With DFT (r2SCAN), we obtain for ZrHfSe₄(010) (P2₁/m) (5.9 Å film) a surface energy of 0.9 J m-2.

With DFT-PBEsol, we obtain for Sb₄S₃Te₃(010) (Cm) (4.1 Å film) an average nearest-neighbor distance of 2.546 Å, a film thickness measured between the outermost atomic centers of 4.454 Å and a smallest interatomic separation of 2.405 Å.

Calculations on Mg₄Li₄AsP₃ (P-43m) with DFT-PBEsol yield a CBM effective mass of 0.30 m_0.

With DFT (r2SCAN), we obtain for a Ga_Si center in Si (silicon) (Ia-3) (1 in 32) a unit-cell edge length a of 6.645 Å, an average nearest-neighbor distance at the 4-coordinate dopant site of 2.436 Å and a change in average atomic volume of 0.084 %.

With DFT-PBE, we obtain for a freestanding sheet of MoTeSe an average nearest-neighbor distance of 2.608 Å, a vertical distance between the top and bottom atoms of 3.772 Å, a unit-cell edge length a of 5.939 Å, an average distance between Te and its 3 nearest neighbours of 2.733 Å and an average distance between Se and its 3 nearest neighbours of 2.548 Å.

Calculations on Al₃GaO₆ (Pm) with MACE-MPA-0 (machine-learned potential) yield an E_f of -2.7 eV per atom.

With optB88-vdW, we obtain for a B_C center (site 1 of 2) in Si₃CGe₂ (Cm) (1 in 6) (remark: doubtful: it includes the strain energy of another functional's geometry) a ΔE_sub of -1.1 eV.

With DFT-PBEsol, we obtain for a H_O center in GeSiN₂O (Cc) (1 in 6) a total magnetic moment per cell of 1 Bohr magnetons and a maximum site-projected spin moment of 0.186 Bohr magnetons.

Calculations on the (11-20) surface of Ga3PAsSb (P3m1) (6.1 Å film) with hybrid DFT (HSE06) yield a computed minimum vertical band gap of 0.934 eV.

With PET-OMat-S (machine-learned potential), we obtain for In₃P₂As (Pm) an atomic volume of 27 Å³ per atom.

Calculations on a neutral Rb vacancy (12-fold site) in Rb3TaO8 (I-42m) (24-atom cell, from the pure elements) with DFT-PBE (remark: doubtful: it includes the strain energy of another functional's geometry) yield a formation enthalpy of 3.7 eV.

Calculations on HgCdSTe(11-20) (R3m) (6.7 Å film) with DFT (r2SCAN) yield a surface energy of 0.2 J m-2.

With DFT-PBEsol, we obtain for the (10-10) facet of MoN (molybdenum mononitride) (P6₃/mmc) (9.8 Å film) an average nearest-neighbor distance of 2.109 Å, a film thickness measured between the outermost atomic centers of 8.723 Å and a smallest interatomic separation of 2.077 Å.

Calculations on the (010) surface of orthorhombic MgSiN2 (Pna21) (16.2 Å film) with HSE06@PBE yield an ionisation energy of 6.4 eV.

With revPBE, we obtain for LaB₅P(110) (P4mm) (5.9 Å film) an electron work function of 3.9 eV.

Calculations on a (10-10) film of MgO (about 14 Å thick, with Ni for the outermost Mg) with DFT-PBEsol yield a net spin moment of 0.2 μB per atom.